Simulation summary

Cd₂Hg₃SSe₄ [R3m, #160] / MACE-MPA-0 (machine-learned potential) / bulk modulus B0 40 GPa
Ga₂SnGeSe₂ [R3m, #160] / rVV10 / bulk modulus B0 33 GPa
ScInO₃ [Pnma, #62] / DFT-PBEsol / bulk modulus B0 158 GPa
SrCu₂Al [P6₃/mmc, #194] / DFT-PBEsol / bulk modulus B0 58 GPa
ScHf₂N₃ [Immm, #71] / PET-MAD-S 1.6 (machine-learned potential) / bulk modulus B0 217 GPa
Ga4AlBP6 [P3m1] / PET-MAD-S 1.6 (machine-learned potential) / bulk modulus B0 88 GPa
Au₂In₃Sb [R3m, #160] / DFT-PBEsol / bulk modulus B0 76 GPa
Hg₆SSeTe₄ [P3m1, #156] / DFT-PBEsol / bulk modulus B0 44 GPa
NbSi [Cmcm] / PET-OMAD-S (machine-learned potential) / bulk modulus B0 170 GPa
WVTiC₃ [P6̄, #174] / hybrid DFT (HSE06) / bulk modulus B0 288 GPa
FrLi3S2 [P-3m1] / DFT-PBEsol / bulk modulus B0 8 GPa
Mg4SbAs7 [P1] / PET-OMat-S (machine-learned potential) / bulk modulus B0 40 GPa
Zn₃AsBr₂Cl [Pm, #6] / PET-OMAD-S (machine-learned potential) / bulk modulus B0 22 GPa
YScIn₂N₄ [C2/m, #12] / MACE-MPA-0 (machine-learned potential) / bulk modulus B0 140 GPa
SrLaAg₂Si₂ [P3̄m1, #164] / SevenNet-0 (machine-learned potential) / bulk modulus B0 51 GPa
Zn₄STe₃ [P3m1, #156] / PET-MAD-S 1.6 (machine-learned potential) / bulk modulus B0 52 GPa
SrCa₂Zn [P4/mmm, #123] / hybrid DFT (HSE06) / bulk modulus B0 19 GPa
In₆PAs₄Sb [P3m1, #156] / PET-OMat-S (machine-learned potential) / bulk modulus B0 46 GPa
Ga2AsTe [R-3m] / DFT-PBEsol / bulk modulus B0 70 GPa
Ba2SnPbO6 [C2/m] / DFT (r2SCAN) / bulk modulus B0 135 GPa
Ba₄SrTe₅ [R3̄m, #166] / DFT-PBEsol / bulk modulus B0 33 GPa
HfZr2C2 [R-3m] / DFT-PBEsol / bulk modulus B0 153 GPa
BeZn₄Se₄Te [Imm2, #44] / DFT-PBEsol / bulk modulus B0 64 GPa
LiTiRuP [F-43m] / DFT-PBEsol / bulk modulus B0 179 GPa
LiYRhAs [F-43m] / DFT-PBEsol / bulk modulus B0 111 GPa
HfNiCuSi₂ [I4̄m2, #119] / SevenNet-0 (machine-learned potential) / bulk modulus B0 156 GPa
SrAgGe₃ [I4mm, #107] / MACE-MPA-0 (machine-learned potential) / bulk modulus B0 55 GPa
magnesium telluride [F4̄3m, #216] / DFT-PBEsol / bulk modulus B0 36 GPa
ZrPtPdMg [F-43m] / HSE03 / bulk modulus B0 144 GPa
Ag₂UO₄ [I4/mmm, #139] / DFT-PBEsol / bulk modulus B0 112 GPa
ZrAlN₂ [I4₁/amd, #141] / PET-OMat-S (machine-learned potential) / bulk modulus B0 238 GPa
Ta₂MoZn [P4/mmm, #123] / DFT-PBEsol / bulk modulus B0 204 GPa